Calculated properties

crystal; system; theory; remark; result
a free-standing (101) film of 3 cation layers cut from monoclinic (P21/c) HfO2; bare; PBEsol on r²SCAN+rVV10 geometries; "not checked against measurements; the film left that phase as it relaxed, and what it became depends on the search"; "slab energy in excess of the bulk crystal divided by the total area of both surfaces 1.494 J m⁻²; energy with respect to the bulk monoclinic (P21/c) phase 1269.4 meV per cation; magnitude of the vacuum-level offset between the two faces 0.00 eV"
a free-standing (011) film of 4 cation layers cut from polar orthorhombic (Pca21) ZrO2; polar axis c, bare, faces named by its polarization as cut; r²SCAN+rVV10; "not checked against measurements; the film left that phase as it relaxed, and what it became depends on the search"; "slab energy in excess of the bulk crystal divided by the total area of both surfaces 1.418 J m⁻²; energy with respect to the bulk monoclinic (P21/c) phase 871.9 meV per cation; vacuum level difference between the polar faces (positive minus negative) 0.00 eV"
a free-standing (010) film of 2 cation layers cut from polar orthorhombic (Pca21) Hf0.5Zr0.5O2; polar axis c, Hf and Zr in alternate planes, bare; r²SCAN on r²SCAN+rVV10 geometries; "not checked against measurements; the film left that phase as it relaxed, and what it became depends on the search"; "slab energy in excess of the bulk crystal divided by the total area of both surfaces 1.732 J m⁻²; energy with respect to the bulk monoclinic (P21/c) phase 1490.6 meV per cation; magnitude of the vacuum-level offset between the two faces 0.00 eV"